| Crystal | Space group | System | Method | Remark | Mean phonon-defect scattering rate from the force-constant change alone (0.5 THz) [ns⁻¹] | Mean phonon-defect scattering rate from the force-constant change alone (1 THz) [ns⁻¹] | Mean phonon-defect scattering rate from the force-constant change alone (1.5 THz) [ns⁻¹] |
|---|---|---|---|---|---|---|---|
| GaInO4Zn | R3m, No. 160 | substitutional Sb impurity at the Ga site, ordered model, charge q = 0, n_def = 1×10²⁰ cm⁻³ | r2SCAN + T-matrix and Boltzmann transport | this method missed its lab check; the real, disordered material conducts heat much less well; rough, as an atom is too loosely held to be harmonic | 0.55 | 220 | 32 |